{"formula": "CH3_ad on the Si termination of tetragonal MoSi2(112) already bearing I adatoms at an areal density of 5.6 nm⁻²", "case": "surface cell area 1.24 nm²", "xc": "rev-vdW-DF2", "remark": "the surface itself rearranges; the search may have missed a lower arrangement of the layer", "net charge of the adsorbed species by Bader analysis [e]": -0.65, "adsorbate-induced work function change [eV]": -0.16, "largest harmonic frequency of the adsorbed species [cm-1]": 3047}
{"formula": "In-Ga-Zn oxide (amorphous, 2:3:1 metal atomic ratio)", "case": "In atom (bonded to 7 O; to 6 O without the defect; 3.79 Å from the defect) at interstitial H (charge -1; as H on metal; nearest metals In at 1.9 Å, In at 1.9 Å, In at 2.8 Å, Ga at 3.0 Å and Ga at 3.1 Å)", "xc": "r²SCAN", "remark": "such values missed their lab check, which had only other elements; a learned potential made the glass; usually not the lowest form at this charge; includes a lasting rearrangement of the glass", "QCC C_Q for In-115 [MHz]": -94, "η (EFG)": 0.14}